First-principles data

| crystal | case | theory | remark | E_TS − E(gas-phase reactant) [eV] |
|---|---|---|---|---|
| HCOOH* dissociation to COOH* + H* on Cl/Mo(110) with 5.3 Cl atoms/nm² | supercell area of 1.12 nm² | optB88-vdW//rev-vdW-DF2 | the same calculation in rev-vdW-DF2 missed its lab check on clean surfaces' barriers; the barrier may be too high, as the path starts above the reactants' lowest state; the layer rearranges into a higher form than its reference, and a lower one may exist; any barrier to entering the layer is left out | -0.64 |